Crystal; Symmetry; Case; Functional; Surface energy σ [J/m²]
orthorhombic MnFeNi₂B₃; Pnma; (111) slab; DFT-r2SCAN; 2.66
HfZrGa6; I4mm; (001) surface; DFT-PBEsol; 1.41